With EV93, we obtain for a neutral Mo-site vacancy (V(Mo)) (site 1 of 2) in Mo2NbReS8 (space group Pmm2) (24 atoms/cell) a density of states within about 0.4 eV of the Fermi level of 0.602 states/eV per atom.
With optB88-vdW, we obtain for the (010) AlN2Y surface (space group Pna2_1) (film thickness 3.5 Å) an ionization potential of 3.8 eV.